DFT results

A surface Al atom (bonded to F and 3 O, and to 2 F of the adsorbate; 3.4 Å below the adsorbate-free surface's top heavy atom) beside intact adsorbed SiF4 on amorphous Al2O3 with 7.2 F per nm² (coverage 0.90 per nm²) was studied in HSE06 ΔSCF on r²SCAN+rVV10 geometries (remark: its lab check passed, but had no case like this; one small patch, and a learned potential made the glass; the surface is metastable, as it has a lower form; at best metastable, as a reacted form is lower; a bond of the surface opens), where its binding energy offset of the aluminum 2p3/2 photoemission peak from the substrate's own peak equals 0.62 eV.